First-principles data

Q: What does optB88-vdW give for a (11-20)-oriented surface of ordered Ga0.6Al0.4P [R3m] (3.9 Å film) (remark: doubtful: it includes the strain energy of another functional's geometry)?
A: The surface energy σ is 0.83 J m⁻².

Q: What does EAM (force field) give for a (100)-oriented surface of Pt3Au2Cu [C2/m] (4.2 Å film)?
A: The surface energy σ is 1.92 J m⁻².

Task: estimate the DFT-PBE result for a (100)-oriented surface of Co2ZrSi2 [I4/mmm] (7.4 Å film) (remark: doubtful: it includes the strain energy of another functional's geometry).
Answer: surface energy σ 2.58 J m⁻²

Task: estimate the MACE-MPA-0 (machine-learned potential) result for a (010)-oriented surface of tantala (Ta2O5) [Cmmm] (13.0 Å film).
Answer: surface energy σ 0.69 J m⁻²

Task: estimate the PET-OMat-S (machine-learned potential) result for a (11-20)-oriented surface of NbSiC2 [R3m] (4.8 Å film).
Answer: surface energy σ 1.77 J m⁻²

Q: What does DFT (LDA) give for a (11-20)-oriented surface of In2GaPAs2 [P3m1] (6.2 Å film) (remark: doubtful: it includes the strain energy of another functional's geometry)?
A: The surface energy σ is 0.75 J m⁻².

Task: estimate the MACE-MPA-0 (machine-learned potential) result for a (110)-oriented surface of ordered Hf0.5Ti0.5O2 [I4_1md] (7.1 Å film).
Answer: surface energy σ 0.87 J m⁻²

Task: estimate the DFT-PBEsol result for a (100)-oriented surface of Ga3SbS4 [I4/mmm] (5.4 Å film).
Answer: surface energy σ 0.23 J m⁻²

Task: estimate the WC result for a (10-11)-oriented surface of trigonal tellurium [P3_121] (16.0 Å film) (remark: doubtful: it includes the strain energy of another functional's geometry).
Answer: surface energy σ 0.29 J m⁻²

Q: What does LDA (VWN) give for a (10-10)-oriented surface of PdCo2 [P-3m1] (11.4 Å film) (remark: doubtful: it includes the strain energy of another functional's geometry)?
A: The surface energy σ is 2.37 J m⁻².

Task: estimate the DFT-PBEsol result for the (100) surface of Sc2S2Se [I-4m2] (9.4 Å film).
Answer: surface energy σ 0.77 J m⁻²

Task: estimate the DFT-PBE result for a (010)-oriented surface of Li3Al2GaO6 [C2/m] (4.3 Å film) (remark: doubtful: it includes the strain energy of another functional's geometry).
Answer: surface energy σ 2.06 J m⁻²